r²SCAN predicts that orthorhombic PrNiGe3 (Cmmm) has a mean atomic volume of 19 Å³/atom.